We ran r2SCAN+rVV10 on SrCN$_2$ (01$\bar{1}$2) (R$\bar{3}$m) on a MoTe$_2$ (0001) (P6$_3$/mmc) substrate and found that its work of separation is 0.343 J/m², its shortest distance across is 3.44 Å and its interface dipole is -0.339 eV.
When MoB (001) (I4$_1$/amd) on a Sn (100) (I4$_1$/amd) substrate is calculated with r2SCAN+rVV10, the work of separation is 2.16 J/m², the shortest distance across is 2.57 Å and the contact potential is 0.628 eV.
When PtTe$_2$ (0001) (P$\bar{3}$m1) on an AlInAs$_2$ (100) (P$\bar{4}$m2) [zincblende (110)] substrate is calculated with r2SCAN+rVV10 (remark: this method failed a lab check: work of separation), the work of separation is 0.302 J/m².
We ran r2SCAN+rVV10 on Pm-3m SrZrO3(100) on P42/mnm MgF2(100), fit 2 and found that its work of separation is 0.949 J/m², its shortest distance across is 1.98 Å and its interface dipole is -2.03 eV.
We ran r2SCAN+rVV10 on Cu$_2$WS$_4$ (001) (I$\bar{4}$2m) on a BaTiO$_3$ (110) (P4mm) substrate and found that its work of separation is 0.302 J/m², its shortest distance across is 2.75 Å and its interface dipole is 0.0237 eV.
We ran r2SCAN+rVV10 on CdSe (100) (F$\bar{4}$3m) on a SnO (001) (P4/nmm) substrate and found that its work of separation is 0.276 J/m², its shortest distance across is 3.14 Å and its interface dipole is 0.806 eV.
We ran r2SCAN+rVV10 on V$_3$Si (111) (Pm$\bar{3}$n) on an Al$_5$C$_3$N (0001) (P6$_3$/mmc) substrate (remark: this method failed a lab check: work of separation) and found that its work of separation is 2.87 J/m².
When Y$_3$Ge$_4$ (001) (Cmcm) on a Ru (10$\bar{1}$0) (P6$_3$/mmc) substrate is calculated with r2SCAN+rVV10, the work of separation is 3.99 J/m², the shortest distance across is 2.39 Å and the contact potential is -0.594 eV.
We ran r2SCAN+rVV10 on Ta$_2$AlC (0001) (P6$_3$/mmc) on a Ru$_2$Si (001) (Pnma) substrate and found that its work of separation is 5.47 J/m², its shortest distance across is 2.49 Å and its contact potential is 0.486 eV.
We ran r2SCAN+rVV10 on Lu$_2$Ti$_2$O$_7$ (110) (Fd$\bar{3}$m) on a SrV$_2$O$_6$ (001) (Pnma) substrate and found that its work of separation is 0.971 J/m², its shortest distance across is 2.15 Å and its interface dipole is 0.0648 eV.
We ran r2SCAN+rVV10 on HoN(100)/BaSnF6(11-20) and found that its work of separation is 0.974 J/m², its shortest distance across is 2.15 Å and its interface dipole is -0.610 eV.
We ran r2SCAN+rVV10 on TaN (10$\bar{1}$0) (P$\bar{6}$m2) on an As$_2$Te$_3$ (100) (C2/m) substrate (remark: this method failed a lab check: work of separation) and found that its work of separation is 0.272 J/m².